Simulation summary

Task: estimate the DFT-r2SCAN result for CdSnTe₂ in R-3m (in the MgSnTe₂ lattice).
Answer: product of resistivity and electron mean free path in the ab plane 50.27 10⁻¹⁶ Ω m² and ρλ figure of merit for c-axis transport 48.16 10⁻¹⁶ Ω m²

Task: estimate the vdW-DF2 result for Co3Al2Ge in Cmmm.
Answer: calculated band gap E_g 0.00 eV

Q: What does rVV10 give for SrCaBi4O8 in Cm (+2.4% biaxial strain in the (100) plane)?
A: The energy relative to the unstrained structure is 5.279 meV/atom and the average in-plane stress (tensile positive) is 1.947 GPa.

Task: estimate the DFT-HSE06 result for F₄LaLu₃Se₄ in Imm2 (remark: doubtful: the cell and its end members may not have kept one structure).
Answer: mixing energy relative to LuSeF and LaSeF in the Cmcm structure 25.92 meV/atom

Task: estimate the DFT-r2SCAN result for H₆RuSr₂ in Fm-3m (+3% (001) biaxial strain) (remark: without LO-TO splitting).
Answer: highest phonon wavenumber at q = 0 (without LO–TO splitting) 1770 cm⁻¹

Task: estimate the SCAN result for CdCuZn₂ in P4/mmm (in the AgCuZn₂ lattice).
Answer: average DOS within approximately ±0.2 eV of the Fermi level 0.155 states/eV per atom

Q: What does DFT-PBEsol give for CuPZr₂ in Amm2?
A: The calculated band gap E_g is 0.00 eV.

Task: estimate the DFT-PBEsol result for SrCuIn2Sn in I4mm.
Answer: mean atomic volume 24.4 Å^3/atom